DFT results

InGaO3 [R3c]; PBE; Ga$_2$O$_3$–In$_2$O$_3$ mixing energy (R-3c endmembers as reference): 23.35 meV per atom